Simulation summary

tetragonal Zn2GeTe4 (I-42m, no. 121) (300 K) was studied in r²SCAN+rVV10, where its lattice thermal conductivity (a) equals 3.9 W/(m K), its lattice thermal conductivity (b) equals 3.9 W/(m K) and its lattice thermal conductivity (c) equals 5.6 W/(m K).
Within r²SCAN, rhombohedral CaGeB2O6 (R-3, no. 148) (300 K) is found to have a lattice thermal conductivity (a) of 15 W/(m K), a lattice thermal conductivity (b) of 15 W/(m K) and a lattice thermal conductivity (c) of 8.3 W/(m K).
Within r²SCAN, monoclinic RuLuCa2O6 (P2_1/c, no. 14) (600 K) is found to have a lattice thermal conductivity of 2.2 W/(m K), an isotopically pure lattice thermal conductivity of 2.2 W/(m K), a lattice thermal conductivity in 100 nm grains of 1.8 W/(m K), a lattice thermal diffusivity of 0.69 mm²/s, an isochoric heat capacity of 3.13 MJ/(m³ K) and a heat capacity weighted anharmonic linewidth percent of frequency of 5.2.
hexagonal Al3Ir (P6_3/mmc, no. 194) (600 K) was studied in r²SCAN (remark: metallic, and in good metals electrons carry most of the heat; by r2SCAN, their part is 28 W/(m K) at 300 K; the lattice part leaves out scattering by electrons, so may be too high), where its lattice thermal conductivity (a) equals 2.6 W/(m K), its lattice thermal conductivity (b) equals 2.6 W/(m K) and its lattice thermal conductivity (c) equals 2.7 W/(m K).
Within r²SCAN+rVV10, Cd4SeS3 (R3m) (at 300 K) is found to have a lattice thermal conductivity (a) of 6.3 W/(m K), a lattice thermal conductivity (b) of 6.3 W/(m K) and a lattice thermal conductivity (c) of 5.5 W/(m K).
tetragonal B2SeS2 (I4_1md, no. 109) (600 K) was studied in r²SCAN, where its lattice thermal conductivity (a) equals 7.5 W/(m K), its lattice thermal conductivity (b) equals 7.5 W/(m K) and its lattice thermal conductivity (c) equals 7.5 W/(m K).
hexagonal InAuS2 (P6_3/mmc, no. 194) (300 K) was studied in r²SCAN, where its lattice thermal conductivity equals 8.2 W/(m K), its isotopically pure lattice thermal conductivity equals 8.2 W/(m K), its lattice thermal conductivity in 100 nm grains equals 4.6 W/(m K), its lattice thermal diffusivity equals 5.1 mm²/s, its isochoric heat capacity equals 1.59 MJ/(m³ K) and its heat capacity weighted anharmonic linewidth percent of frequency equals 1.7.
Within r²SCAN, monoclinic V2SnCaO8 (C2/m, no. 12) (600 K) is found to have a lattice thermal conductivity (a) of 2.1 W/(m K), a lattice thermal conductivity (b) of 3.3 W/(m K) and a lattice thermal conductivity (c) of 2.2 W/(m K).
orthorhombic calcium gallium sulfide (Cccm, no. 66) (300 K) was studied in r²SCAN, where its lattice thermal conductivity (a) equals 5.4 W/(m K), its lattice thermal conductivity (b) equals 2.0 W/(m K) and its lattice thermal conductivity (c) equals 1.9 W/(m K).
Within r²SCAN, tetragonal InPt2Zr2Sb (I-42d, no. 122) (600 K) is found to have a lattice thermal conductivity of 6.3 W/(m K), an isotopically pure lattice thermal conductivity of 6.4 W/(m K), a lattice thermal conductivity in 100 nm grains of 4.2 W/(m K), a lattice thermal diffusivity of 3.3 mm²/s, an isochoric heat capacity of 1.89 MJ/(m³ K) and a heat capacity weighted anharmonic linewidth percent of frequency of 0.91.
Within r²SCAN+U, rhombohedral barium nickel vanadate (R-3, no. 148) (600 K) is found to have a lattice thermal conductivity (a) of 2.4 W/(m K), a lattice thermal conductivity (b) of 2.4 W/(m K) and a lattice thermal conductivity (c) of 1.2 W/(m K).
CaAgF4 (I4/mcm) (at 300 K) was studied in r²SCAN, where its lattice thermal conductivity (a) equals 3.7 W/(m K), its lattice thermal conductivity (b) equals 3.7 W/(m K) and its lattice thermal conductivity (c) equals 4.7 W/(m K).
monoclinic magnesium chromate(VI) (C2/m, no. 12) (300 K) was studied in r²SCAN, where its lattice thermal conductivity equals 1.6 W/(m K), its isotopically pure lattice thermal conductivity equals 1.6 W/(m K), its lattice thermal conductivity in 100 nm grains equals 1.6 W/(m K), its lattice thermal diffusivity equals 0.68 mm²/s, its isochoric heat capacity equals 2.39 MJ/(m³ K) and its heat capacity weighted anharmonic linewidth percent of frequency equals 6.9.
Within r²SCAN+U+rVV10, monoclinic Co2TeO3Cl2 (P2_1/m, no. 11) (300 K) is found to have a lattice thermal conductivity of 2.8 W/(m K), an isotopically pure lattice thermal conductivity of 2.8 W/(m K), a lattice thermal conductivity in 100 nm grains of 2.1 W/(m K), a lattice thermal diffusivity of 1.3 mm²/s, an isochoric heat capacity of 2.11 MJ/(m³ K) and a heat capacity weighted anharmonic linewidth percent of frequency of 2.9.
Within r²SCAN, monoclinic AuSbO3 (C2/m, no. 12) (600 K) is found to have a lattice thermal conductivity of 6.8 W/(m K), an isotopically pure lattice thermal conductivity of 6.8 W/(m K), a lattice thermal conductivity in 100 nm grains of 4.6 W/(m K), a lattice thermal diffusivity of 2.8 mm²/s, an isochoric heat capacity of 2.47 MJ/(m³ K) and a heat capacity weighted anharmonic linewidth percent of frequency of 2.5.
Within r²SCAN, orthorhombic Ag6SrO4 (Pnna, no. 52) (300 K) is found to have a lattice thermal conductivity of 0.65 W/(m K), an isotopically pure lattice thermal conductivity of 0.66 W/(m K), a lattice thermal conductivity in 100 nm grains of 0.62 W/(m K), a lattice thermal diffusivity of 0.29 mm²/s, an isochoric heat capacity of 2.25 MJ/(m³ K) and a heat capacity weighted anharmonic linewidth percent of frequency of 5.4.
Within r²SCAN+rVV10, monoclinic GaAgTeS (Cc, no. 9) (300 K) is found to have a lattice thermal conductivity of 0.90 W/(m K), an isotopically pure lattice thermal conductivity of 0.90 W/(m K), a lattice thermal conductivity in 100 nm grains of 0.68 W/(m K), a lattice thermal diffusivity of 0.58 mm²/s, an isochoric heat capacity of 1.54 MJ/(m³ K) and a heat capacity weighted anharmonic linewidth percent of frequency of 3.6.
Within r²SCAN+rVV10, monoclinic BeZnTe2 (Cm, no. 8) (600 K) is found to have a lattice thermal conductivity of 6.9 W/(m K), an isotopically pure lattice thermal conductivity of 7.1 W/(m K), a lattice thermal conductivity in 100 nm grains of 3.8 W/(m K), a lattice thermal diffusivity of 4.3 mm²/s, an isochoric heat capacity of 1.60 MJ/(m³ K) and a heat capacity weighted anharmonic linewidth percent of frequency of 1.7.
Within r²SCAN, alpha-Ga4GeO8 (C2/m, no. 12) (300 K) is found to have a lattice thermal conductivity of 15 W/(m K), an isotopically pure lattice thermal conductivity of 15 W/(m K), a lattice thermal conductivity in 100 nm grains of 8.9 W/(m K), a lattice thermal diffusivity of 5.4 mm²/s, an isochoric heat capacity of 2.76 MJ/(m³ K) and a heat capacity weighted anharmonic linewidth percent of frequency of 1.4.
Within r²SCAN+U, monoclinic MnMgSi2O6 (C2/c, no. 15) (300 K) is found to have a lattice thermal conductivity (a) of 3.8 W/(m K), a lattice thermal conductivity (b) of 2.8 W/(m K) and a lattice thermal conductivity (c) of 6.5 W/(m K).
Within r²SCAN, hexagonal AlFeLa3S7 (P6_3, no. 173) (300 K) is found to have a lattice thermal conductivity of 0.93 W/(m K), an isotopically pure lattice thermal conductivity of 0.94 W/(m K), a lattice thermal conductivity in 100 nm grains of 0.76 W/(m K), a lattice thermal diffusivity of 0.56 mm²/s, an isochoric heat capacity of 1.66 MJ/(m³ K) and a heat capacity weighted anharmonic linewidth percent of frequency of 5.1.
perovskite NdRhO3 (Pnma) (at 600 K) was studied in r²SCAN, where its lattice thermal conductivity (a) equals 4.0 W/(m K), its lattice thermal conductivity (b) equals 3.5 W/(m K) and its lattice thermal conductivity (c) equals 3.5 W/(m K).
AuSe2O5 (C2/c) (at 300 K) was studied in r²SCAN+rVV10, where its lattice thermal conductivity equals 2.7 W/(m K), its isotopically pure lattice thermal conductivity equals 2.7 W/(m K), its lattice thermal conductivity in 100 nm grains equals 2.0 W/(m K), its lattice thermal diffusivity equals 1.2 mm²/s, its isochoric heat capacity equals 2.17 MJ/(m³ K) and its heat capacity weighted anharmonic linewidth percent of frequency equals 2.5.
orthorhombic TiCa2O4 (Fddd, no. 70) (600 K) was studied in r²SCAN, where its lattice thermal conductivity (a) equals 2.2 W/(m K), its lattice thermal conductivity (b) equals 3.1 W/(m K) and its lattice thermal conductivity (c) equals 3.3 W/(m K).